Simulation summary

Within DFT-r2SCAN, triclinic Ta₄AgAu [P1, No. 1] is found to have a crystallographic density Dx of 15.98 g cm⁻³, a mean nearest-neighbour (NN) spacing of 2.775 angstrom, an average bond length from Au to its 14 closest atoms of 3.058 angstrom and an average bond length from Ag to its 14 closest atoms of 3.061 angstrom.
Within r2SCAN+D3(BJ), NbW3S8 [R-3m] is found to have a crystallographic density Dx of 6.783 g cm⁻³, a mean nearest-neighbour (NN) spacing of 2.422 angstrom, a cell length a of 6.469 angstrom, a unit-cell edge length c of 18.26 angstrom, an average bond length from Nb to its 6 closest atoms of 2.455 angstrom and an average bond length from W to its 6 closest atoms of 2.419 angstrom.
hexagonal CoCuSn₃ [P6₃mc, No. 186] was studied in DFT-r2SCAN, where its crystallographic density Dx equals 8.227 g cm⁻³, its mean nearest-neighbour (NN) spacing equals 2.593 angstrom, its cell length a equals 4.198 angstrom, its unit-cell edge length c equals 12.66 angstrom, its average bond length from Cu to its 8 closest atoms equals 2.732 angstrom and its average bond length from Co to its 8 closest atoms equals 2.619 angstrom.
Within DFT-HSE06, rhombohedral BaSb₂AlGaO₇ [R3, No. 146] is found to have a crystallographic density Dx of 4.587 g cm⁻³, a mean nearest-neighbour (NN) spacing of 1.896 angstrom, a cell length a of 5.494 angstrom, a unit-cell edge length c of 24.50 angstrom, an average bond length from Al to its 4 closest atoms of 1.756 angstrom and an average bond length from Ga to its 4 closest atoms of 1.835 angstrom.
Within DFT-r2SCAN, TaNbVW9 [Imm2] is found to have a crystallographic density Dx of 17.16 g cm⁻³, a mean nearest-neighbour (NN) spacing of 2.724 angstrom, a cell length a of 4.488 angstrom, a lattice parameter b of 6.347 angstrom, a unit-cell edge length c of 13.45 angstrom and an average bond length from V to its 8 closest atoms of 2.723 angstrom.
Sc6TeS4 [C2/m] was studied in DFT-r2SCAN, where its crystallographic density Dx equals 3.978 g cm⁻³, its mean nearest-neighbour (NN) spacing equals 2.596 angstrom, its cell length a equals 6.313 angstrom, its lattice parameter b equals 11.55 angstrom, its unit-cell edge length c equals 6.357 angstrom and its lattice parameter β (conventional cell) equals 108.8 deg.
Within DFT-r2SCAN, orthorhombic LaPdSiGe [Amm2, No. 38] is found to have a crystallographic density Dx of 7.031 g cm⁻³, a mean nearest-neighbour (NN) spacing of 2.669 angstrom, a cell length a of 4.323 angstrom, a lattice parameter b of 4.384 angstrom, a unit-cell edge length c of 17.25 angstrom and an average bond length from Ge to its 3 closest atoms of 2.496 angstrom.
Within DFT-r2SCAN, monoclinic CoNi₂CuPt [C2, No. 5] is found to have a crystallographic density Dx of 12.15 g cm⁻³, a mean nearest-neighbour (NN) spacing of 2.517 angstrom, a cell length a of 4.444 angstrom, a lattice parameter b of 12.78 angstrom, a unit-cell edge length c of 4.458 angstrom and a lattice parameter β (conventional cell) of 110.2 deg.
Within DFT-r2SCAN, monoclinic Hg₆Zn₃Cd₃Se₄Te₈ [C2, No. 5] is found to have a crystallographic density Dx of 6.773 g cm⁻³, a mean nearest-neighbour (NN) spacing of 2.668 angstrom, a cell length a of 8.958 angstrom, a lattice parameter b of 37.49 angstrom, a unit-cell edge length c of 6.330 angstrom and a lattice parameter β (conventional cell) of 134.8 deg.
ZrMnIn3 [P2/m] was studied in DFT-r2SCAN (remark: not the ground state), where its crystallographic density Dx equals 7.690 g cm⁻³, its mean nearest-neighbour (NN) spacing equals 2.997 angstrom, its cell length a equals 6.957 angstrom, its lattice parameter b equals 4.350 angstrom, its unit-cell edge length c equals 7.008 angstrom and its lattice parameter β (conventional cell) equals 92.23 deg.
cubic Ti₂Cu₃NiAl₂ [Pn3̄m, No. 224] was studied in DFT-r2SCAN, where its crystallographic density Dx equals 6.301 g cm⁻³, its mean nearest-neighbour (NN) spacing equals 2.575 angstrom, its cell length a equals 5.947 angstrom, its average bond length from Cu to its 8 closest atoms equals 2.575 angstrom and its average bond length from Ni to its 8 closest atoms equals 2.575 angstrom.
Within DFT-HSE06, Cu4C4N4SeS3 [Cm] is found to have a crystallographic density Dx of 2.977 g cm⁻³, a mean nearest-neighbour (NN) spacing of 1.487 angstrom, a cell length a of 23.06 angstrom, a lattice parameter b of 3.946 angstrom, a unit-cell edge length c of 6.846 angstrom and a lattice parameter β (conventional cell) of 107.2 deg.